Calculations on an O vacancy with added 2 F near the interface of Al2O3 on Ga-terminated GaAs(001) (0.1 Å into the amorphous Al2O3 from interface 1, the upper cation-terminated (001) face of GaAs against Al2O3) with r2SCAN meta-GGA (remark: one site in one model; includes a wider rearrangement of the stack; a lower structure may be missing; not checked against measurements) yield a binding energy (positive if bound) relative to 2 separate atoms of interstitial F 5.5 Å into the amorphous Al2O3 (Fermi level at the VBM of GaAs) of 1.40 eV, a binding energy (positive if bound) relative to 2 separate atoms of interstitial F 5.5 Å into the amorphous Al2O3 (Fermi level at mid-gap of GaAs) of 1.40 eV and a binding energy (positive if bound) relative to 2 separate atoms of interstitial F 5.5 Å into the amorphous Al2O3 (Fermi level at the CBM of GaAs) of 1.40 eV.